Calculated properties

When ordered Cd₀.₇₅Hg₀.₂₅Te (space group Pm3̄m) is calculated with WC, the D(E) averaged from about 0.2 eV below to about 0.2 eV above E_F is 0.466 states/eV per atom.
When PtNb₂S₆ (space group C2/m) (under biaxial strain of +2.4% in the (001) plane, other dimensions fixed) is calculated with rev-vdW-DF2, the D(E) averaged from about 0.2 eV below to about 0.2 eV above E_F is 0.145 states/eV per atom, the strain-induced change in total energy is 7.439 meV/atom and the average in-plane normal stress (+ tensile, − compressive) is 2.679 GPa.
When CrRh₃ (space group Pm3̄m) (under biaxial strain of +2% in the (001) plane, other dimensions fixed) is calculated with GGA-PBEsol, the D(E) averaged from about 0.2 eV below to about 0.2 eV above E_F is 0.977 states/eV per atom, the Fermi velocity averaged over the Fermi surface is 4.751 10⁵ m/s, the spin polarization P close to the Fermi level is 37.33 %, the maximum spin magnetic moment on a single atom is 1.830 Bohr magnetons, the magnetocrystalline anisotropy energy (positive for an easy axis) is -0.009 meV/atom and the K_u is -0.103 MJ/m³.
We ran r2SCAN meta-GGA on V₂MoAl (space group P4₂/mmc) and found that its D(E) averaged from about 0.2 eV below to about 0.2 eV above E_F is 1.371 states/eV per atom.
We ran HSE06 hybrid DFT on Au₅Sn (space group P2/m) (remark: doubtful) and found that its D(E) averaged from about 0.2 eV below to about 0.2 eV above E_F is 0.266 states/eV per atom, its Voigt–Reuss–Hill shear modulus is 13.53 GPa, its isotropic Young's modulus in the Voigt–Reuss–Hill (VRH) scheme is 39.14 GPa, its ν_H is 0.446, its polycrystalline longitudinal sound velocity is 2.895 km/s and its v_t (polycrystal) is 0.904 km/s. In the lab, Au5Sn (R3) shows a Young's modulus of 62 GPa (resonance). In the lab, Au5Sn (R32) shows a Poisson's ratio of 0.4.
We ran r2SCAN meta-GGA on Ta3Ti2W3 (space group Immm) and found that its D(E) averaged from about 0.2 eV below to about 0.2 eV above E_F is 0.993 states/eV per atom.
We ran GGA-PBEsol on a nanosheet of ordered GeS₁.₅Te₀.₅ and found that its D(E) averaged from about 0.2 eV below to about 0.2 eV above E_F is 0.265 states/eV per atom.
When Ti₂CoNi (space group I4/mmm) is calculated with r2SCAN meta-GGA, the D(E) averaged from about 0.2 eV below to about 0.2 eV above E_F is 1.283 states/eV per atom, the Voigt–Reuss–Hill shear modulus is 35.00 GPa, the isotropic Young's modulus in the Voigt–Reuss–Hill (VRH) scheme is 98.13 GPa, the C11 is 200.2 GPa, the C12 is 151.5 GPa and the C13 is 143.9 GPa.
When FePd2Ni (space group P2/m) is calculated with r²SCAN+SOC, the D(E) averaged from about 0.2 eV below to about 0.2 eV above E_F is 0.737 states/eV per atom, the maximum spin magnetic moment on a single atom is 3.280 Bohr magnetons and the largest magnitude of the atomic orbital moment μ_L is 0.053 Bohr magnetons.
We ran r2SCAN meta-GGA on Nb₇Sn (space group I4/mmm) and found that its D(E) averaged from about 0.2 eV below to about 0.2 eV above E_F is 1.137 states/eV per atom.
When Hf2Ti2PdCu (space group Cmmm) is calculated with OFR2, the D(E) averaged from about 0.2 eV below to about 0.2 eV above E_F is 0.635 states/eV per atom.
We ran MS0 on AuPbBi (space group P3m1) (+1% biaxial strain in the (0001) plane) and found that its D(E) averaged from about 0.2 eV below to about 0.2 eV above E_F is 0.420 states/eV per atom, its Fermi velocity averaged over the Fermi surface is 9.495 10⁵ m/s, its strain-induced change in total energy is 0.560 meV/atom and its average in-plane normal stress (+ tensile, − compressive) is 0.477 GPa.
We ran rVV10 on TaTi2Se6 (space group C2/m) (-1.2% biaxial strain in the (001) plane) and found that its D(E) averaged from about 0.2 eV below to about 0.2 eV above E_F is 0.465 states/eV per atom, its strain-induced change in total energy is 1.380 meV/atom and its average in-plane normal stress (+ tensile, − compressive) is -0.782 GPa.
When LaAuCuGa₂ (space group P4/nmm) (under biaxial strain of -0.5% in the (001) plane) is calculated with GGA-PBEsol, the D(E) averaged from about 0.2 eV below to about 0.2 eV above E_F is 0.587 states/eV per atom and the average in-plane normal stress (+ tensile, − compressive) is -0.672 GPa.
We ran GGA-PBEsol on NbIrCuAl₅ (space group P3m1) and found that its D(E) averaged from about 0.2 eV below to about 0.2 eV above E_F is 0.481 states/eV per atom.
We ran DFT-LDA on L12 TiAl3 (space group Pm-3m) and found that its D(E) averaged from about 0.2 eV below to about 0.2 eV above E_F is 0.595 states/eV per atom and its Fermi velocity averaged over the Fermi surface is 5.188 10⁵ m/s.